Relaxed structures from a DFT study of these cases:
- a Si dangling bond (backed by three Si) with added O near the interface of HfO2 on Si(001)
- a Si dangling bond (backed by three Si) near the interface of HfO2 on Si(001)

They can include metastable forms and reference structures, such as a clean host or a free molecule. Learned potentials proposed many of the starting structures, and made any amorphous part.

A periodic cell (H3Hf39O91Si104, net moment 1 μB), relaxed in r2SCAN:
237
Lattice="10.8885 0 0 0 10.8885 0 -0.3885 -0.5417 31.6355" pbc="T T T"
O 1.285 9.358 0.195
O 1.138 4.165 0.295
Si 7.605 8.433 0.39
Si 0.13 10.506 0.393
Si 5.327 10.759 0.419
Si 2.372 3.115 0.54
Si 10.807 5.206 0.638
Si 7.315 3.17 0.697
Si 5.787 5.026 0.742
Si 2.357 8.23 0.698
Si 1.201 1.346 1.672
Si 9.287 9.522 1.701
Si 6.471 1.363 1.897
Si 9.216 4.015 1.86
Si 3.926 4.157 1.938
Si 6.647 6.848 1.899
Si 3.892 9.534 1.866
Si 1.083 6.763 1.964
Si 7.963 0.008 3.128
Si 10.67 2.64 3.115
Si 2.51 0.042 3.167
Si 5.238 8.169 3.229
Si 10.58 8.18 3.195
Si 5.152 2.699 3.301
Si 2.521 5.468 3.279
Si 8.005 5.482 3.257
Si 9.323 1.331 4.53
Si 1.138 4.028 4.524
Si 1.122 9.541 4.509
Si 6.629 9.535 4.539
Si 3.825 1.337 4.631
Si 6.592 4.09 4.566
Si 3.874 6.828 4.611
Si 9.337 6.81 4.631
Si 5.251 -0.015 5.921
Si 10.662 -0.014 5.916
Si 7.968 2.713 5.899
Si 5.231 5.442 5.946
Si 10.714 5.419 5.921
Si 2.481 8.192 5.916
Si 7.95 8.176 5.939
Si 2.474 2.715 5.953
Si 1.13 1.339 7.286
Si 6.614 1.347 7.28
Si 3.87 4.066 7.298
Si 9.337 4.065 7.262
Si 1.173 6.784 7.293
Si 6.604 6.805 7.286
Si 3.881 9.513 7.268
Si 9.324 9.511 7.3
Si 2.52 -0.009 8.62
Si 10.68 2.716 8.646
Si 7.982 5.44 8.614
Si 5.226 8.15 8.641
Si 7.962 -0.013 8.667
Si 5.246 2.704 8.653
Si 2.528 5.433 8.68
Si 10.683 8.143 8.656
Si 3.867 1.33 9.998
Si 9.342 1.355 10.005
Si 1.16 4.05 10.025
Si 6.635 4.089 9.97
Si 3.914 6.781 10.027
Si 9.335 6.763 10.013
Si 1.191 9.505 9.981
Si 6.582 9.497 10.011
Si 10.737 -0.001 11.337
Si 7.997 2.758 11.342
Si 5.208 -0.027 11.377
Si 2.524 2.684 11.395
Si 5.285 5.406 11.377
Si 10.701 5.418 11.402
Si 7.926 8.098 11.361
Si 2.542 8.156 11.362
Si 6.571 1.428 12.617
Si 9.345 9.493 12.585
Si 3.926 4.034 12.719
Si 1.231 6.768 12.717
Si 1.18 1.324 12.787
Si 9.35 4.061 12.785
Si 6.613 6.731 12.802
Si 3.869 9.486 12.777
Si 7.98 0.05 13.818
Si 10.68 8.147 13.963
Si 5.268 2.699 14.131
Si 2.635 5.417 14.098
Si 5.206 8.088 14.141
Si 2.532 -0.032 14.187
Si -0.143 2.729 14.166
Si 7.985 5.372 14.209
Si 6.67 9.595 15.144
Si 9.233 1.326 15.309
Si 9.462 6.763 15.412
Si 1.116 9.416 15.427
Si 3.959 1.302 15.54
Si 1.297 4.09 15.502
Si 6.589 4.024 15.605
Si 3.916 6.727 15.636
Si 8.101 8.344 16.444
Si 10.326 10.602 16.562
Si 0.336 5.863 16.732
Si 1.982 7.622 16.666
Si 5.543 -0.017 16.753
Si 7.676 2.297 16.802
Si 2.9 2.953 16.876
Si 5.133 5.202 17.107
O 9.175 9.483 17.181
O 6.625 1.11 17.313
O 6.958 7.642 17.311
O 4.012 4.018 17.52
O 4.99 9.883 17.94
O 10.599 0.41 18.019
H 8.371 2.841 17.993
H 2.176 8.053 18.068
O 2.33 2.276 18.235
O -0.001 5.399 18.233
O 5.721 5.745 18.528
Hf 5.98 7.979 19.058
Hf 9.251 10.213 19.316
O 7.742 8.955 19.384
Hf 1.022 1.387 19.479
O 1.688 10.277 19.532
O 3.918 7.865 19.575
Hf 3.69 9.983 19.712
O 10.596 2.826 19.776
O 8.593 6.122 19.83
O 8.109 0.884 19.863
O 4.374 1.036 19.922
O 6.014 3.003 20.013
Hf 10.132 4.841 19.993
Hf 3.998 3.141 20.279
O 10.137 8.72 20.301
O 2.524 4.528 20.498
Hf 6.858 4.925 20.462
O 5.517 9.68 20.595
O 8.537 3.758 20.687
O 6.54 7.096 20.741
O 10.509 0.359 20.773
Hf 6.282 0.828 20.778
O 2.133 1.956 21.068
O 4.852 5.029 21.083
Hf 3.368 6.591 21.158
Hf 8.405 7.833 21.167
Hf 9.233 1.979 21.396
O 0.386 5.274 21.543
Hf 0.886 9.563 21.482
O 1.559 7.632 21.58
O 2.978 10.048 21.629
O 7.648 9.895 21.859
O 7.323 1.904 22.176
O 4.125 2.828 22.282
Hf 1.682 3.803 22.3
O 4.448 7.657 22.333
O 9.177 6.346 22.398
O -0.196 2.82 22.55
O 6.941 4.934 22.5
O 5.262 0.404 22.637
Hf 3.215 0.83 22.777
O 10.232 8.735 22.849
Hf 5.72 9.098 22.788
O 3.078 5.405 22.949
Hf 0.201 6.763 23.01
O 1.121 -0.233 23.238
O 7.457 7.964 23.227
O 9.285 0.747 23.338
Hf 5.07 4.506 23.269
O 2.065 2.255 23.68
Hf 8.656 9.757 23.706
Hf 7.877 6.013 24.013
Hf 0.235 1.471 24.093
Hf 6.798 1.479 24.096
O 0.898 5.031 24.057
O 1.679 7.712 24.35
O 6.121 3.28 24.436
O 6.735 10.343 24.434
O 3.318 -0.274 24.508
O 5.759 6.008 24.502
O 9.97 6.661 24.829
O 4.998 8.601 24.764
Hf 2.663 5.966 24.97
O 3.725 4.215 25.123
O 8.597 4.435 25.183
Hf 1.682 9.553 25.293
O 5.125 1.341 25.521
O 0.283 2.859 25.534
O 8.084 1.524 25.683
O 8.929 9.61 25.685
O 0.742 0.387 25.789
Hf 10.555 4.801 25.768
O 7.683 7.042 25.834
Hf 4.789 10.289 25.939
Hf 5.704 7.254 26.107
Hf 4.399 2.948 26.475
O 1.443 5.66 26.55
O 3.692 6.833 26.494
Hf 9.439 7.766 26.574
Hf 7.801 3.304 26.78
O 0.391 8.683 26.751
O 3.065 9.471 26.794
O 5.945 4.203 26.896
O 6.264 9.181 27.03
Hf 8.043 -0.134 27.271
O 2.495 2.71 27.34
O 9.782 3.377 27.333
Hf 0.487 1.831 27.363
O 9.918 5.985 27.494
O 4.505 0.342 27.908
O 9.837 0.495 27.856
O 7.064 1.682 27.855
Hf 2.354 6.706 28.131
O 6.147 6.725 28.12
O 8.935 8.892 28.204
O 1.45 0.24 28.55
O 4.715 2.97 28.722
O 7.853 4.334 28.694
O 3.686 5.326 28.707
Hf -0.031 9.72 28.693
Hf 3.184 10.008 28.827
Hf 5.879 4.871 28.891
Hf 10.078 4.621 29.003
O 1.673 8.495 29.032
O 6.981 -0.441 29.141
O 0.53 2.992 29.09
Hf 2.512 3.653 29.145
Hf 6.38 8.496 29.148
O 1.204 5.391 29.172
O 4.406 8.47 29.226
Hf 5.789 1.243 29.335
O 7.478 7.401 30.513
O 10.207 10.259 30.51
O 4.411 -0.013 30.629
O 6.826 2.168 30.774
O 2.76 2.487 30.758
O 5.357 4.892 30.814
O 9.749 5.149 30.895
H 2.621 7.009 31.181
O 6.074 9.078 31.613

A periodic cell (H3Hf39O91Si104, charge -1), relaxed in r2SCAN:
237
Lattice="10.8885 0 0 0 10.8885 0 -0.3885 -0.5417 31.6355" pbc="T T T"
O 1.3 9.351 0.186
O 1.16 4.16 0.282
Si 7.617 8.417 0.389
Si 0.145 10.499 0.399
Si 5.339 10.745 0.42
Si 2.388 3.104 0.542
Si 10.829 5.197 0.643
Si 7.33 3.161 0.703
Si 5.8 5.016 0.747
Si 2.369 8.223 0.701
Si 1.218 1.337 1.675
Si 9.302 9.509 1.698
Si 6.488 1.349 1.896
Si 9.237 4.005 1.86
Si 3.941 4.143 1.938
Si 6.663 6.836 1.901
Si 3.906 9.523 1.871
Si 1.101 6.754 1.969
Si 7.981 -0.005 3.127
Si 10.687 2.631 3.119
Si 2.527 0.033 3.172
Si 5.255 8.157 3.234
Si 10.599 8.169 3.197
Si 5.17 2.684 3.301
Si 2.544 5.459 3.281
Si 8.024 5.471 3.259
Si 9.335 1.325 4.534
Si 1.153 4.024 4.529
Si 1.133 9.537 4.516
Si 6.642 9.528 4.542
Si 3.837 1.331 4.637
Si 6.603 4.083 4.567
Si 3.885 6.823 4.619
Si 9.35 6.804 4.636
Si 5.266 -0.023 5.922
Si 10.677 -0.02 5.919
Si 7.982 2.706 5.899
Si 5.246 5.433 5.947
Si 10.729 5.412 5.923
Si 2.496 8.185 5.92
Si 7.965 8.168 5.942
Si 2.489 2.708 5.957
Si 1.137 1.341 7.294
Si 6.622 1.346 7.286
Si 3.879 4.066 7.307
Si 9.345 4.064 7.266
Si 1.181 6.785 7.301
Si 6.611 6.804 7.292
Si 3.89 9.515 7.275
Si 9.332 9.512 7.306
Si 2.532 -0.01 8.621
Si 10.689 2.713 8.648
Si 7.993 5.438 8.614
Si 5.236 8.148 8.643
Si 7.972 -0.016 8.668
Si 5.257 2.701 8.655
Si 2.538 5.432 8.682
Si 10.693 8.141 8.658
Si 3.872 1.333 10.006
Si 9.346 1.358 10.013
Si 1.164 4.054 10.031
Si 6.642 4.091 9.976
Si 3.919 6.785 10.036
Si 9.338 6.766 10.02
Si 1.198 9.51 9.987
Si 6.587 9.501 10.017
Si 10.745 0.001 11.336
Si 8.003 2.758 11.343
Si 5.215 -0.025 11.377
Si 2.53 2.687 11.393
Si 5.293 5.408 11.377
Si 10.708 5.42 11.402
Si 7.932 8.099 11.36
Si 2.55 8.16 11.364
Si 6.574 1.433 12.625
Si 9.345 9.501 12.587
Si 3.927 4.04 12.724
Si 1.232 6.776 12.723
Si 1.183 1.331 12.792
Si 9.354 4.066 12.791
Si 6.615 6.736 12.807
Si 3.874 9.492 12.785
Si 7.983 0.054 13.81
Si 10.682 8.152 13.959
Si 5.267 2.702 14.129
Si 2.639 5.422 14.094
Si 5.212 8.093 14.141
Si 2.537 -0.025 14.187
Si -0.135 2.735 14.167
Si 7.991 5.377 14.206
Si 6.683 9.597 15.151
Si 9.238 1.326 15.306
Si 9.469 6.766 15.416
Si 1.119 9.421 15.425
Si 1.309 4.095 15.513
Si 3.964 1.304 15.555
Si 6.592 4.026 15.605
Si 3.92 6.729 15.639
Si 8.114 8.345 16.434
Si 10.333 -0.283 16.557
Si 5.553 -0.015 16.747
Si 0.341 5.865 16.725
Si 1.983 7.623 16.662
Si 7.679 2.298 16.792
Si 2.912 2.958 16.879
Si 5.141 5.205 17.103
O 9.186 9.487 17.191
O 6.632 1.112 17.323
O 6.977 7.648 17.32
O 4.026 4.019 17.545
O 5.004 9.886 17.949
O 10.607 0.418 18.018
H 8.377 2.845 17.981
H 2.167 8.056 18.065
O 0.001 5.41 18.235
O 2.348 2.296 18.256
O 5.734 5.751 18.528
Hf 5.988 7.989 19.044
Hf 9.255 10.217 19.309
O 7.743 8.967 19.394
Hf 1.024 1.391 19.47
O 1.695 10.284 19.535
O 3.924 7.874 19.576
Hf 3.698 9.99 19.706
O 10.601 2.832 19.779
O 8.599 6.133 19.837
O 8.114 0.888 19.867
O 4.37 1.046 19.924
O 6.011 3.006 20.019
Hf 10.138 4.849 19.987
Hf 3.988 3.151 20.25
O 10.139 8.729 20.306
Hf 6.858 4.937 20.45
O 2.521 4.541 20.494
O 5.518 9.697 20.604
O 8.536 3.765 20.674
O 6.541 7.107 20.736
O 10.514 0.366 20.773
Hf 6.282 0.85 20.774
O 2.128 1.963 21.067
O 4.851 5.041 21.07
Hf 3.374 6.603 21.153
Hf 8.403 7.839 21.167
Hf 9.239 1.989 21.388
O 0.387 5.28 21.545
Hf 0.89 9.573 21.48
O 1.561 7.64 21.58
O 2.984 10.057 21.63
O 7.649 9.899 21.869
O 7.333 1.915 22.174
O 4.111 2.849 22.266
Hf 1.69 3.809 22.296
O 4.453 7.664 22.333
O 9.181 6.357 22.405
O 6.942 4.948 22.491
O 5.268 0.428 22.638
O -0.193 2.827 22.55
Hf 3.22 0.844 22.768
Hf 5.724 9.111 22.785
O 3.081 5.415 22.947
O 10.239 8.744 22.858
Hf 0.206 6.769 23.01
O 1.126 -0.224 23.237
O 7.457 7.968 23.23
O 9.286 0.752 23.343
Hf 5.07 4.515 23.254
O 2.069 2.262 23.68
Hf 8.659 9.76 23.708
Hf 7.879 6.016 24.013
Hf 0.239 1.479 24.091
Hf 6.808 1.486 24.094
O 0.905 5.038 24.059
O 1.687 7.719 24.349
O 6.112 3.28 24.412
O 6.731 10.349 24.434
O 3.328 -0.26 24.504
O 5.764 6.009 24.504
O 9.978 6.665 24.832
O 5.001 8.603 24.765
Hf 2.669 5.973 24.971
O 3.729 4.222 25.122
O 8.601 4.438 25.188
Hf 1.69 9.562 25.288
O 5.141 1.349 25.535
O 0.289 2.865 25.534
O 8.088 1.53 25.687
O 8.922 9.612 25.689
O 0.749 0.395 25.787
Hf 10.562 4.808 25.771
O 7.69 7.045 25.835
Hf 4.797 10.293 25.938
Hf 5.712 7.259 26.108
Hf 4.406 2.956 26.473
O 3.702 6.834 26.497
O 1.452 5.669 26.553
Hf 9.448 7.771 26.575
O 0.392 8.697 26.74
Hf 7.816 3.301 26.792
O 3.07 9.477 26.789
O 5.96 4.198 26.894
O 6.267 9.18 27.034
Hf 8.049 -0.138 27.281
O 2.504 2.711 27.341
O 9.796 3.383 27.336
Hf 0.497 1.834 27.362
O 9.925 5.991 27.498
O 4.514 0.336 27.911
O 9.845 0.499 27.857
O 7.081 1.679 27.868
Hf 2.375 6.707 28.139
O 6.154 6.722 28.122
O 8.946 8.896 28.207
O 1.46 0.242 28.547
O 4.727 2.966 28.719
O 7.865 4.333 28.7
O 3.7 5.318 28.707
Hf -0.024 9.724 28.697
Hf 3.19 10.009 28.828
Hf 5.89 4.867 28.897
Hf 10.094 4.626 29.01
O 1.674 8.495 29.023
O 6.985 -0.45 29.145
O 0.54 2.992 29.091
Hf 2.522 3.648 29.152
O 1.219 5.391 29.173
O 4.393 8.448 29.212
Hf 6.373 8.49 29.161
Hf 5.797 1.24 29.342
O 7.484 7.388 30.506
O 10.223 10.26 30.513
O 4.421 -0.03 30.623
O 6.834 2.163 30.775
O 2.772 2.472 30.752
O 5.372 4.883 30.815
O 9.77 5.147 30.898
H 2.634 7.004 31.181
O 6.079 9.059 31.593

A periodic cell (H3Hf39O91Si104, charge -1), relaxed in HSE06:
237
Lattice="10.8885 0 0 0 10.8885 0 -0.3885 -0.5417 31.6355" pbc="T T T"
O 1.289 9.349 0.218
O 1.141 4.146 0.316
Si 7.602 8.423 0.408
Si 0.139 10.5 0.41
Si 5.327 10.744 0.441
Si 2.378 3.103 0.561
Si 7.315 3.153 0.726
Si 10.818 5.192 0.657
Si 2.354 8.223 0.734
Si 5.794 5.01 0.759
Si 1.206 1.335 1.69
Si 9.291 9.513 1.708
Si 6.47 1.346 1.919
Si 9.222 4.006 1.872
Si 6.649 6.835 1.912
Si 3.893 9.525 1.893
Si 3.932 4.143 1.952
Si 1.084 6.748 1.988
Si 7.969 -0.007 3.14
Si 10.673 2.629 3.128
Si 2.512 0.034 3.187
Si 5.242 8.153 3.246
Si 10.58 8.168 3.208
Si 5.152 2.682 3.315
Si 2.532 5.456 3.294
Si 8.008 5.47 3.267
Si 9.322 1.324 4.542
Si 1.139 4.02 4.535
Si 1.117 9.534 4.522
Si 6.63 9.525 4.549
Si 3.821 1.331 4.65
Si 6.588 4.082 4.572
Si 3.871 6.822 4.629
Si 9.333 6.802 4.644
Si 5.253 -0.026 5.925
Si 10.661 -0.023 5.922
Si 7.966 2.705 5.901
Si 10.715 5.41 5.925
Si 2.48 8.184 5.923
Si 7.949 8.166 5.947
Si 2.472 2.706 5.964
Si 5.231 5.43 5.951
Si 1.121 1.337 7.295
Si 6.607 1.344 7.285
Si 3.864 4.064 7.308
Si 9.33 4.061 7.264
Si 1.165 6.782 7.301
Si 6.595 6.801 7.293
Si 3.874 9.512 7.274
Si 9.317 9.509 7.307
Si 2.516 -0.014 8.616
Si 10.671 2.71 8.643
Si 7.978 5.435 8.609
Si 5.219 8.145 8.639
Si 7.956 -0.018 8.664
Si 5.241 2.698 8.65
Si 2.522 5.429 8.678
Si 10.677 8.138 8.654
Si 3.857 1.329 9.998
Si 9.329 1.355 10.006
Si 1.147 4.05 10.023
Si 6.627 4.088 9.967
Si 3.903 6.783 10.029
Si 9.322 6.762 10.012
Si 1.182 9.507 9.979
Si 6.57 9.498 10.009
Si 10.728 -0.003 11.325
Si 7.988 2.756 11.332
Si 7.915 8.095 11.346
Si 5.199 -0.029 11.366
Si 2.512 2.681 11.378
Si 5.276 5.404 11.365
Si 10.691 5.416 11.39
Si 2.533 8.157 11.352
Si 6.559 1.43 12.609
Si 9.327 9.496 12.571
Si 3.909 4.035 12.704
Si 1.214 6.773 12.707
Si 1.167 1.326 12.776
Si 9.338 4.062 12.777
Si 6.599 6.734 12.79
Si 3.857 9.488 12.771
Si 7.965 0.048 13.792
Si 10.664 8.147 13.939
Si -0.151 2.73 14.147
Si 5.249 2.699 14.105
Si 2.62 5.417 14.069
Si 5.196 8.088 14.122
Si 2.519 -0.03 14.169
Si 7.974 5.376 14.186
Si 6.664 9.593 15.134
Si 9.225 1.318 15.284
Si 9.451 6.766 15.396
Si 1.099 9.414 15.403
Si 3.948 1.302 15.527
Si 1.292 4.093 15.486
Si 6.571 4.027 15.577
Si 3.902 6.718 15.607
Si 8.1 8.348 16.417
Si 10.316 10.598 16.544
Si 1.967 7.611 16.627
Si 5.532 -0.013 16.724
Si 0.321 5.858 16.7
Si 7.66 2.296 16.752
Si 2.894 2.955 16.847
Si 5.12 5.201 17.079
O 9.169 9.486 17.177
O 6.613 1.116 17.282
O 6.965 7.664 17.311
O 4.005 4.016 17.505
H 8.354 2.838 17.944
O 4.986 9.904 17.938
O 10.598 0.403 18.006
H 2.173 8.04 18.028
O 2.316 2.283 18.208
O -0.026 5.404 18.206
O 5.709 5.752 18.5
Hf 5.982 7.989 19.037
Hf 9.248 10.214 19.303
O 7.742 8.956 19.396
Hf 1.022 1.39 19.453
O 1.696 10.291 19.53
O 3.92 7.887 19.573
Hf 3.7 10 19.707
O 10.596 2.827 19.773
O 8.108 0.878 19.873
O 4.368 1.057 19.937
O 8.599 6.124 19.85
O 6.007 3.006 20.044
Hf 10.137 4.842 19.972
Hf 3.988 3.159 20.273
O 10.129 8.736 20.311
O 2.525 4.555 20.501
Hf 6.86 4.933 20.465
O 5.519 9.707 20.598
O 8.539 3.761 20.668
O 6.538 7.096 20.719
O 10.513 0.367 20.757
Hf 6.278 0.855 20.784
O 2.129 1.981 21.048
O 4.851 5.044 21.078
Hf 3.374 6.612 21.155
Hf 8.393 7.836 21.164
Hf 9.24 1.986 21.383
O 0.376 5.28 21.537
Hf 0.884 9.576 21.475
O 1.557 7.643 21.579
O 2.974 10.066 21.623
O 7.642 9.89 21.875
O 7.341 1.902 22.188
O 4.096 2.859 22.276
Hf 1.682 3.817 22.293
O 4.455 7.673 22.331
O 9.178 6.367 22.415
O -0.195 2.824 22.545
O 6.941 4.945 22.5
O 5.259 0.433 22.64
Hf 3.208 0.845 22.766
Hf 5.723 9.117 22.792
O 3.077 5.429 22.947
O 10.243 8.749 22.86
Hf 0.2 6.774 23.006
O 1.133 -0.215 23.232
O 7.453 7.966 23.228
O 9.301 0.743 23.342
Hf 5.062 4.527 23.26
O 2.062 2.267 23.669
Hf 8.655 9.76 23.706
Hf 7.881 6.017 24.022
Hf 0.239 1.483 24.087
Hf 6.791 1.487 24.104
O 0.904 5.047 24.058
O 6.071 3.27 24.416
O 1.679 7.725 24.351
O 6.733 10.351 24.423
O 3.332 -0.258 24.506
O 5.776 6.009 24.511
O 9.976 6.66 24.836
O 5.009 8.605 24.774
Hf 2.659 5.984 24.97
O 3.727 4.243 25.121
O 8.601 4.436 25.204
Hf 1.691 9.57 25.287
O 0.287 2.865 25.535
O 5.142 1.342 25.564
O 8.07 1.529 25.693
O 8.914 9.608 25.69
O 0.755 0.402 25.78
Hf 10.562 4.809 25.774
O 7.694 7.049 25.837
Hf 4.791 10.287 25.95
Hf 5.718 7.257 26.114
Hf 4.414 2.973 26.463
O 3.701 6.839 26.494
O 1.453 5.677 26.554
Hf 9.455 7.773 26.572
O 0.389 8.711 26.736
Hf 7.831 3.295 26.816
O 3.066 9.488 26.791
O 5.976 4.185 26.907
O 6.263 9.169 27.041
Hf 8.06 -0.145 27.293
O 2.518 2.71 27.342
O 9.812 3.391 27.343
Hf 0.51 1.834 27.36
O 9.934 5.992 27.502
O 4.532 0.308 27.934
O 9.858 0.498 27.855
O 7.112 1.67 27.897
Hf 2.388 6.7 28.14
O 6.155 6.713 28.129
O 8.961 8.902 28.203
O 1.467 0.238 28.548
O 4.739 2.952 28.721
O 7.872 4.327 28.709
O 3.712 5.303 28.699
Hf -0.017 9.726 28.698
Hf 3.19 10.002 28.837
Hf 5.893 4.854 28.908
Hf 10.113 4.628 29.015
O 1.677 8.488 29.016
O 6.989 -0.467 29.148
O 0.555 2.994 29.085
Hf 2.534 3.64 29.157
O 1.238 5.383 29.176
O 4.383 8.434 29.213
Hf 6.359 8.482 29.164
Hf 5.811 1.226 29.352
O 7.464 7.4 30.525
O 10.239 10.254 30.52
O 4.418 -0.042 30.639
O 6.823 2.141 30.805
O 2.758 2.482 30.773
O 5.369 4.865 30.826
O 9.783 5.139 30.904
H 2.62 7.007 31.216
O 6.065 9.059 31.626

A periodic cell (H3Hf39O91Si104, net moment 1 μB), relaxed in HSE06:
237
Lattice="10.8885 0 0 0 10.8885 0 -0.3885 -0.5417 31.6355" pbc="T T T"
O 6.456 9.625 0.023
O 1.281 9.359 0.231
O 1.127 4.155 0.335
Si 7.596 8.442 0.413
Si 0.131 10.51 0.405
Si 5.321 10.762 0.443
Si 2.368 3.117 0.563
Si 7.306 3.165 0.723
Si 10.803 5.203 0.654
Si 2.349 8.232 0.732
Si 5.787 5.023 0.756
Si 1.195 1.348 1.692
Si 9.283 9.53 1.715
Si 6.46 1.364 1.924
Si 9.207 4.018 1.876
Si 6.641 6.85 1.913
Si 3.884 9.54 1.891
Si 3.924 4.16 1.955
Si 1.073 6.761 1.986
Si 7.957 0.01 3.142
Si 10.661 2.642 3.126
Si 2.5 0.046 3.185
Si 5.231 8.168 3.244
Si 10.569 8.183 3.208
Si 5.141 2.702 3.318
Si 2.515 5.469 3.294
Si 7.995 5.485 3.268
Si 9.316 1.333 4.541
Si 1.13 4.027 4.532
Si 1.113 9.541 4.519
Si 6.623 9.534 4.548
Si 3.816 1.339 4.646
Si 6.584 4.092 4.574
Si 3.867 6.829 4.623
Si 9.328 6.811 4.641
Si 5.244 -0.015 5.925
Si 10.653 -0.014 5.922
Si 7.959 2.715 5.904
Si 10.706 5.42 5.925
Si 2.471 8.193 5.922
Si 7.94 8.177 5.946
Si 2.463 2.717 5.962
Si 5.222 5.442 5.952
Si 1.122 1.337 7.288
Si 6.607 1.346 7.281
Si 3.863 4.065 7.301
Si 9.33 4.064 7.262
Si 1.166 6.783 7.294
Si 6.596 6.804 7.288
Si 3.874 9.511 7.268
Si 9.316 9.51 7.302
Si 2.512 -0.011 8.616
Si 5.238 2.702 8.649
Si 10.67 2.715 8.642
Si 7.974 5.439 8.609
Si 5.217 8.149 8.638
Si 7.953 -0.014 8.664
Si 2.519 5.432 8.678
Si 10.675 8.142 8.653
Si 3.861 1.325 9.99
Si 9.335 1.352 9.998
Si 1.153 4.046 10.017
Si 6.628 4.086 9.961
Si 3.907 6.779 10.021
Si 9.328 6.759 10.006
Si 1.184 9.502 9.973
Si 6.574 9.495 10.003
Si 10.728 -0.004 11.325
Si 7.989 2.756 11.329
Si 7.917 8.095 11.347
Si 2.534 8.155 11.35
Si 5.199 -0.031 11.366
Si 2.515 2.679 11.379
Si 5.277 5.403 11.365
Si 10.692 5.414 11.391
Si 6.565 1.425 12.6
Si 9.335 9.488 12.568
Si 3.917 4.028 12.697
Si 1.222 6.765 12.7
Si 1.172 1.319 12.771
Si 9.342 4.057 12.771
Si 6.606 6.728 12.785
Si 3.861 9.482 12.763
Si 7.97 0.044 13.798
Si 10.67 8.142 13.942
Si -0.15 2.724 14.145
Si 5.258 2.696 14.106
Si 2.625 5.411 14.07
Si 5.198 8.084 14.12
Si 2.522 -0.037 14.168
Si 7.977 5.372 14.189
Si 6.66 9.591 15.126
Si 9.229 1.316 15.285
Si 9.453 6.763 15.392
Si 1.104 9.409 15.404
Si 3.952 1.299 15.512
Si 1.288 4.089 15.474
Si 6.576 4.024 15.576
Si 3.906 6.715 15.601
Si 8.096 8.348 16.425
Si 10.318 10.594 16.549
Si 1.973 7.608 16.629
Si 5.532 -0.014 16.729
Si 0.324 5.855 16.704
Si 7.665 2.295 16.759
Si 2.89 2.948 16.842
Si 5.119 5.199 17.08
O 9.167 9.482 17.167
O 6.616 1.113 17.271
O 6.957 7.66 17.303
O 3.999 4.014 17.479
O 4.98 9.903 17.928
O 10.599 0.395 18.006
H 8.359 2.833 17.951
H 2.189 8.034 18.028
O 2.306 2.263 18.185
O -0.021 5.394 18.203
O 5.702 5.749 18.496
Hf 5.983 7.981 19.05
Hf 9.253 10.21 19.309
O 7.749 8.946 19.388
Hf 1.028 1.387 19.462
O 1.697 10.285 19.528
O 3.922 7.881 19.572
Hf 3.7 9.996 19.712
O 10.6 2.822 19.771
O 8.602 6.115 19.845
O 8.112 0.875 19.87
O 4.38 1.049 19.936
O 6.019 3.004 20.039
Hf 10.14 4.835 19.977
Hf 4.006 3.152 20.301
O 10.134 8.729 20.309
O 2.536 4.544 20.506
Hf 6.869 4.923 20.478
O 5.526 9.692 20.589
O 8.548 3.756 20.681
O 6.544 7.086 20.721
O 10.518 0.361 20.757
Hf 6.287 0.835 20.788
O 2.141 1.976 21.049
O 4.86 5.035 21.09
Hf 3.377 6.603 21.16
Hf 8.401 7.831 21.165
Hf 9.243 1.977 21.39
O 0.383 5.276 21.536
Hf 0.887 9.569 21.478
O 1.562 7.637 21.581
O 2.977 10.059 21.623
O 7.647 9.889 21.868
O 7.34 1.893 22.189
O 4.117 2.842 22.292
Hf 1.683 3.813 22.298
O 4.458 7.668 22.33
O 9.182 6.36 22.411
O -0.189 2.818 22.545
O 6.948 4.935 22.509
O 5.262 0.413 22.64
Hf 3.211 0.833 22.776
Hf 5.727 9.108 22.796
O 10.245 8.744 22.856
O 3.082 5.421 22.95
Hf 0.203 6.77 23.008
O 1.137 -0.221 23.233
O 7.46 7.965 23.225
O 9.308 0.739 23.338
Hf 5.069 4.52 23.273
O 2.065 2.261 23.669
Hf 8.659 9.759 23.706
Hf 7.886 6.016 24.023
Hf 0.243 1.477 24.09
Hf 6.789 1.483 24.106
O 0.905 5.042 24.057
O 6.09 3.273 24.436
O 1.678 7.72 24.354
O 6.741 10.347 24.425
O 3.33 -0.268 24.51
O 5.778 6.01 24.51
O 9.976 6.657 24.834
O 5.013 8.604 24.774
Hf 2.661 5.978 24.97
O 3.731 4.237 25.123
O 8.603 4.435 25.201
Hf 1.692 9.563 25.293
O 0.288 2.86 25.537
O 5.134 1.338 25.553
O 8.072 1.524 25.692
O 8.927 9.607 25.688
O 0.756 0.396 25.784
Hf 10.562 4.803 25.773
O 7.694 7.049 25.837
Hf 4.793 10.285 25.952
Hf 5.716 7.254 26.113
Hf 4.412 2.966 26.467
O 3.698 6.838 26.494
O 1.451 5.669 26.553
Hf 9.453 7.77 26.572
O 0.394 8.7 26.749
Hf 7.824 3.297 26.806
O 3.07 9.484 26.797
O 5.967 4.189 26.91
O 6.269 9.172 27.038
Hf 8.062 -0.14 27.285
O 2.515 2.71 27.344
O 9.806 3.386 27.341
Hf 0.508 1.831 27.363
O 9.933 5.988 27.5
O 4.532 0.317 27.932
O 9.859 0.494 27.856
O 7.104 1.675 27.888
Hf 2.373 6.697 28.134
O 6.155 6.715 28.127
O 8.956 8.898 28.203
O 1.465 0.236 28.552
O 4.733 2.957 28.728
O 7.867 4.329 28.706
O 3.703 5.31 28.701
Hf -0.016 9.723 28.695
Hf 3.194 10.002 28.835
Hf 5.888 4.858 28.904
Hf 10.102 4.624 29.01
O 1.684 8.488 29.026
O 6.993 -0.457 29.148
O 0.551 2.993 29.087
Hf 6.377 8.489 29.15
Hf 2.529 3.645 29.154
O 1.228 5.383 29.178
O 4.408 8.459 29.232
Hf 5.812 1.231 29.348
O 7.464 7.418 30.536
O 10.229 10.256 30.519
O 4.416 -0.021 30.648
O 6.823 2.148 30.808
O 2.752 2.499 30.783
O 5.362 4.878 30.827
O 9.769 5.143 30.903
H 2.614 7.015 31.216
